Calculated properties

r2SCAN predicts that C substituting for N in AlN (Fm-3m) (6.25% C) has a calculated largest energy gap near the Fermi level of 5.000 eV and a calculated energy of the lowest unoccupied state relative to the highest occupied state of 0.000 eV. As measured, undoped AlN (phase not stated) has a band gap of 6.2 eV (extrapolated to 0 K, Varshni fit).

LDA gives the (11-20) facet of rhombohedral ordered HgS₀.₅Te₀.₅ (R3m) (6.6 Å film) (remark: doubtful: it includes the strain energy of another functional's geometry) a surface energy γ of 0.26 J/m^2.

PBEsol predicts that a vanadium-for-Ti substitution (next to 4 C and 2 N) in cubic Ti₄C₃N (Pm-3m) (1 in 16) has a density of states within about 0.4 eV of the Fermi energy of 0.275 states/eV per atom.

r2SCAN predicts that the (1 0 0) facet of tetragonal Cu₂TlTe₂ (I4/mmm) (5.9 Å film) has a vacuum work function of 4.99 eV.

PBE+SOC gives trigonal TiHfNbC₃ (P3m1) (remark: doubtful: it includes the strain energy of another functional's geometry) a ΔH_f of -0.80 eV/atom.

PBE+D4 gives the (0 0 1) facet of NaCl-type SrO (15.4 Å film) an electron affinity χ of 0.83 eV. Experimentally, SrO (Fm-3m) has an electron affinity of 1 eV.

GFN1-xTB (tight binding) gives zinc-blende SiGe (F-43m) a volume per atom of 23.1 Å³/atom.

PBEsol predicts that the (11-20) facet of trigonal Ti₂TaW₃ (P3m1) (4.5 Å film) has a surface energy γ of 2.78 J/m^2.

r2SCAN+rVV10 predicts that orthorhombic TiNbMo₂ (Imm2) has a density of states within about 0.2 eV of the Fermi energy of 0.800 states/eV per atom and an average electron speed at the Fermi level of 4.490 10⁵ m/s.

PBE gives a 2D sheet of ZrSn₂Se₅S an orientationally averaged effective hole mass (harmonic average) of 0.320 m_e.

PBE predicts that the (1 0 0) facet of tetragonal CoCuAl (I4mm) (7.2 Å film) has a density of states within about 0.2 eV of the Fermi energy of 0.980 states/eV per atom.

PBEsol gives the (11-20) facet of rhombohedral CoRu (R-3m) (7.7 Å film) a surface energy γ of 2.99 J/m^2.

revPBE+D3(BJ) gives a neutral N-on-P antisite defect (site 2 of 3) in trigonal Ga₂NP (P3m1) (36-atom cell, from the pure elements) (remark: doubtful: it includes the strain energy of another functional's geometry) a ΔE_f of -1.11 eV.

PBEsol predicts that a N-for-O substitution (2-fold site) in orthorhombic TiO₂ (Pnma) (1 in 16) has an energy of substitution of 5.28 eV.

SCAN predicts that a 2D sheet of monoclinic ordered BiSbS₁.₅Te₁.₅ (Cm) (1 layer) has an electron affinity χ of 4.71 eV.

LDA predicts that FeCoNi2B4 (Pm) (remark: doubtful: the average over energy may be far from the value at the Fermi level itself, and can even change the other way) has a density of states within about 0.4 eV of the Fermi energy of 0.391 states/eV per atom.

r2SCAN predicts that the (0 0 1) facet of FeB-type MnB (Pnma) (4.1 Å film) has a magnetic moment per atom of 1.48 Bohr magnetons per atom.

LAK predicts that orthorhombic TiOBr (Pmmn) has a density of states within about 0.4 eV of the Fermi energy of 0.526 states/eV per atom.

PBEsol predicts that trigonal TaWC (P3m1) has a lattice constant a of 3.075 angstrom, a unit cell dimension c of 4.743 angstrom, a ρ of 16.11 g/cm^3, an average nearest-neighbor distance of 2.135 angstrom and a minimum distance between any two atoms of 2.120 angstrom.

PBE gives trigonal ordered Ga₀.₇₅Al₀.₂₅As (P3m1) a volume per atom of 23.9 Å³/atom.

LDA predicts that Cs2ScInF6 (Fm-3m) (remark: doubtful: it includes the strain energy of another functional's geometry) has a ΔH_f of -3.25 eV/atom.

PET-MAD-S 1.6 (machine-learned potential) gives InGa2Al3N6 (Cm) a ΔH_f of -1.02 eV/atom.

PBE gives the (1 0 0) facet of MnP-type PdSi (Pnma) (13.9 Å film) a calculated band gap of 0.00 eV. Measurements on bulk PdSi (B31, Pnma) find a band gap of 0 eV (a metal, no gap).

PBE predicts that trigonal InGa₂N₃ (P3m1) has a lattice constant a of 3.335 angstrom and a unit cell dimension c of 16.40 angstrom.

PBEsol predicts that the (11-20) surface of CdSnSeTe (R3m) (6.4 Å film) has an IP of 4.87 eV.

PET-OMat-S (machine-learned potential) gives a Br-for-Te substitution (site 3 of 6) in monoclinic Bi₃SbTe₆ (Cm) (1 in 18) (remark: doubtful: it includes the strain energy of another functional's geometry) an energy of substitution of -0.67 eV.

PBE+D3(BJ) predicts that a 2D sheet of tetragonal CdCl₂ (P-4m2) (2 layers) (remark: doubtful: the cell may not be fully relaxed) has a cleavage energy E_cl of 0.19 J/m^2.

GFN1-xTB (tight binding) predicts that tetragonal ordered Si₀.₇₅Ge₀.₂₅ (P-4m2) has a G_Hill of 42.94 GPa, a polycrystalline Young's modulus (Hill) of 109.5 GPa, an alloy formation energy referenced to the Fd-3m phases of silicon and germanium of -71.80 meV per atom, a polycrystalline Poisson's ratio ν (Hill average) of 0.275, an isotropic aggregate V_P of 6.919 km s⁻¹ and an isotropic aggregate V_S of 3.856 km s⁻¹.

HSE06 predicts that an O-for-N substitution (site 2 of 7) in rhombohedral Y₃Sc₂Al₂N₇ (R3m) (1 in 21) (remark: doubtful) has a net spin magnetic moment per cell of 0.500 Bohr magnetons and a max. atomic spin moment m_s of 0.053 Bohr magnetons.

SCAN predicts that the (1 0 0) facet of tetragonal Ga₃P₂As (I-4m2) (7.8 Å film) (remark: doubtful: it includes the strain energy of another functional's geometry) has a surface energy γ of 0.84 J/m^2.

PW91 predicts that the (1 0 0) facet of orthorhombic TiNbSi₂ (Immm) (5.4 Å film) has a density of states within about 0.2 eV of the Fermi energy of 0.910 states/eV per atom.

HSE06 predicts that monoclinic ordered Sn₀.₂₅Si₀.₂₅Ge₀.₅ (Cm) has a calculated largest energy gap near the Fermi level of 0.594 eV and a calculated energy of the lowest unoccupied state relative to the highest occupied state of 0.594 eV.